Computed values

Task: estimate the PBEsol result for rhombohedral MgZnF2 [R-3m].
Answer: density of states within about 0.4 eV of the Fermi energy 0.131 states/eV per atom